Within PET-MAD-S 1.6 (machine-learned potential), cubic V$_{4}$ON$_{3}$ (Pm-3m, #221) is found to have a transverse speed of sound in a polycrystal of 3.348 km/s and an elastic Debye temperature of 546.9 K.
Within DFT (PBE), hexagonal TaWN$_{2}$(11-20) (P-6m2, #187) (7.3 Å thick layer) is found to have a density of states within about 0.2 eV of the Fermi level of 0.456 states/eV per atom.
Neutral V$_\text{O}$ (site 2 of 8) in triclinic SnSi$_{2}$GeO$_{8}$ (P1, #1) (24 atoms per supercell) was studied in DFT (PBEsol), where its calculated widest gap near the Fermi level equals 3.534 eV and its calculated gap between filled and empty levels equals 3.534 eV.
Within r2SCAN+D3(BJ), I$_\text{S}$ (next to 3 In) in rhombohedral InGaSSe (R3m, #160) (1/8 substitution) (remark: doubtful) is found to have a net spin moment of the cell of 0.918 μB.
Within DFT (LDA), orthorhombic BaSrZr$_{2}$O$_{6}$ (Imm2, #44) (remark: doubtful) is found to have a hole mass (harmonic mean over directions) of 2.381 m_e.
Within PET-OMAD-S (machine-learned potential), K10Au2AsP3 (P3m1) is found to have a highest zone-centre vibration of the computed cell of 326.1 cm⁻¹ and an energy of mixing from K5AuAs2 and K5AuP2 in the P63/mmc structure of 0.089 meV/atom.
Within DFT (PBE), the (110) surface of WMn2Sn (Fm-3m) (8.6 Å film) (remark: doubtful) is found to have a work function of 4.46 eV.
cubic SnSi$_{7}$C$_{8}$ (F-43m, #216) was studied in DFT (LDA), where its volume equals 10.8 Å³/atom.
Within DFT (PBE), orthorhombic HfWO$_{4}$(100) (Pmn2$_{1}$, #31) (9.1 Å thick layer) (remark: doubtful: the cells may differ in a second way, such as a distortion that only some of them made, so their differences needn't come from the stated change) is found to have a surface energy of 0.94 J/m2.
TaNb2C3 (I4/mmm) was studied in DFT (r2SCAN), where its density of states within about 0.2 eV of the Fermi level equals 0.288 states/eV per atom.
tetragonal TiVFe$_{2}$ (P4/mmm, #123) (at a (001) biaxial strain of +1%) was studied in AM05, where its density of states within about 0.4 eV of the Fermi level equals 0.964 states/eV per atom, its spin polarisation near the Fermi level equals 33.84 % and its largest spin moment on one atom equals 0.488 μB.
Neutral S$_\text{Se}$ (next to 3 W) in monoclinic NbW$_{3}$S$_{5}$Se$_{3}$ (Cm, #8) (24-atom supercell, elemental reference states) was studied in PBE+D3(BJ), where its formation energy equals -0.54 eV.
Within RPBE, neutral V$_\text{Ag}$ in chalcopyrite AGS (32-atom supercell, elemental reference states) (remark: doubtful: it includes the strain energy of another functional's geometry) is found to have a formation energy of 0.50 eV.
Within MACE-MPA-0 (machine-learned potential), Nb$_\text{W}$ (site 2 of 2) in monoclinic WMoSi$_{4}$ (P2, #3) (1/6 substitution) is found to have a substitution energy of -0.77 eV.
Within DFT (PBE), the (010) surface of KHS (P21/m) (12.2 Å film) is found to have an ionization energy of 4.86 eV.
tetragonal Ba$_{2}$HfZrS$_{6}$ (P4/mmm, #123) was studied in HSE06@PBE, where its calculated band gap equals 1.58 eV.